First-principles data

the gas-phase reaction W(CO)5(OH2) → W(CO)5 + H2O was studied in PBE0-D3(BJ), where its d(W-O) to the leaving ligand in the reactant equals 2.340 Å, its total Mayer-Wiberg bond order to the leaving ligand equals 0.22, its relaxed force constant (1/compliance constant) of the scissile bond equals 83 N/m, its QTAIM charge of the leaving ligand in the reactant equals 0.05 e and its vertical electronic dissociation energy (unrelaxed fragments) equals 95 kJ mol⁻¹.
Within DFT (PBEsol), a 6-atom Ti cluster on Cu(111) (lowest form found, unreacted with the surface) (remark: the same calculation in r2SCAN+rVV10 missed its lab check; a larger cell may hold a lower, longer shape) is found to have an energy gain per atom on clustering of isolated adatoms (positive if clustering is favorable) of 1.04 eV, an energy to remove one atom from the cluster as an isolated adatom of 1.49 eV, an energy per atom relative to the bulk metal of 0.95 eV, an E_bind per atom, free-atom reference (positive = stable) of 4.88 eV, an energy to split into supported clusters of 4 and 2 atoms of 1.68 eV and an energy to split into supported clusters of 3 and 3 atoms of 1.41 eV.
Within HSE06 ΔSCF on r²SCAN+rVV10 geometries, an N atom (bonded to 2 C and Si, and to Al of the surface; one of 2 alike) of intact adsorbed SiMe2(NMe2)2 on bare alpha-Al₂O₃ (0001) (surface coverage 0.73 nm⁻²) (remark: its lab check passed, but had no case like this; at best metastable, as a reacted form is lower) is found to have a BE(N 1s) relative to E_vac of the surface prior to adsorption (single-line experimental calibration) of 405.36 eV.
Within r²SCAN+rVV10, an unsupported (110) nanosheet comprising 8 cationic layers of t-ZrO₂ (P42/nmc) (indices for (a, b, c) = (3.6, 3.6, 5.2) Å, 2 H₂O(ads) per 26 Å² on each side) (remark: not checked against measurements) is found to have an expansion (+) or contraction (−) of the 1–2 cation layer spacing relative to bulk (numbering starts at the outermost layer, both faces averaged) of 0.0 %, an expansion (+) or contraction (−) of the 2–3 cation layer spacing relative to bulk (numbering starts at the outermost layer, both faces averaged) of -0.1 %, an expansion (+) or contraction (−) of the 3–4 cation layer spacing relative to bulk (numbering starts at the outermost layer, both faces averaged) of 0.1 % and an expansion (+) or contraction (−) of the 4–5 cation layer spacing relative to bulk (numbering starts at the outermost layer, both faces averaged) of 0.0 %.
Within HSE06 on r²SCAN geometries, an In atom (bonded to 5 O and 1 H; to 5 O without the defect; 2.31 Å from the defect) at an O vacancy holding one H (charge +1; as H on metal; the missing O was bonded to 3 In and 1 Zn; nearest metals Zn at 1.6 Å, In at 2.1 Å, In at 2.6 Å, Zn at 3.0 Å and In at 3.0 Å) in amorphous In-Ga-Zn-O (In:Ga:Zn = 5:1:3) (remark: such values missed their lab check, which had only other elements; a learned potential made the glass) is found to have a quadrupole coupling constant C_Q of ¹¹⁵In of 322 MHz.
Ti in place of one Si atom 4.6 Å below the Si/Ti-terminated C54-TiSi2(131) surface (a < b < c setting) was studied in r²SCAN+rVV10 on rescaled rev-vdW-DF2 geometries (remark: the same calculation in rev-vdW-DF2 missed its lab check on pure metals), where its E_sub (Ti replacing Si, solid Ti and Si as references) equals 0.83 eV.
Within r²SCAN+rVV10, a polar o-phase (Pca21) Hf₀.₅Zr₀.₅O₂ (100) film with 4 layers of metal ions and vacuum on both sides (polar c axis, alternating Hf and Zr planes, relaxed in-plane lattice parameters, as-cut areas used, clean surfaces labeled by the as-cut polarization) (remark: not checked against measurements; the film left that phase as it relaxed, and what it became depends on the search) is found to have a slab energy in excess of the bulk crystal divided by the total area of both surfaces of 1.338 J/m2, a relative energy ΔE referenced to monoclinic P21/c bulk of 571.1 meV per cation and an electron potential energy in vacuum outside the positive polar surface minus that outside the negative one of 0.01 eV.
Within rev-vdW-DF2//r²SCAN+rVV10, Cr(acac)3 adsorbed on α-cristobalite SiO2(101) with 4.9 single silanols per nm² (coverage 0.61 per nm², intact) (remark: the same calculation in r2SCAN+rVV10 missed its lab check) is found to have an adsorbate binding energy Eb (more negative = stronger binding) of -1.29 eV.
As on C's site next to a vacancy of C in C (Fd-3m) (charge +1, spin 1, about D3d symmetry, nucleus: C with 4 C at 1.54 to 1.56 Å, 1.54 Å from the atom with the most spin, mean of 6 alike) was studied in DD-PBE0 on HSE06 geometries, where its ¹³C Fermi contact term a equals -3.41 MHz, its b(¹³C) (where A∥ = a + 2b) equals 0.53 MHz and its Voronoi spin population of the atom equals 0.002 electrons.
Within r2SCAN meta-GGA, an O atom (bonded to 2 Ga and 1 Zn; 3.39 Å from the defect) at interstitial H (charge -1; as H on metal; nearest metals Zn at 1.8 Å, In at 1.8 Å, Ga at 2.6 Å, Zn at 2.9 Å and Zn at 3.0 Å) in amorphous In-Ga-Zn-O (In:Ga:Zn = 1:3:2) (remark: not checked against measurements; a learned potential made the glass; usually not the lowest form at this charge; without the cell's charged background, about 0.2 eV higher per unit of positive charge; with the core hole its sign may differ) is found to have an O 1s BE shift (initial state only) vs. mean O BE of the defect-free film of 0.01 eV and an initial-state O 1s core-level binding energy shift relative to the same atom in the defect-free structure of -0.18 eV.
CHCHCHCCCO adsorbed on Ru(10-11) was studied in r²SCAN+rVV10//rev-vdW-DF2 (remark: the same calculation in rev-vdW-DF2 missed its lab check), where its formation energy referenced to gas-phase CH₄, H₂O and H₂ equals 6.25 eV.
Al(CH₃CH(CH₂)CH₃)2Cl on Al/Sc-terminated Al₃Sc(111) was studied in rev-vdW-DF2 (remark: this method missed its lab check on binding energies), where its adsorption free energy in the harmonic approximation at 200 °C and 10 Pa equals -0.44 eV, its adsorption free energy in the harmonic approximation at 300 °C and 10 Pa equals -0.14 eV and its adsorption free energy in the harmonic approximation at 400 °C and 10 Pa equals 0.16 eV.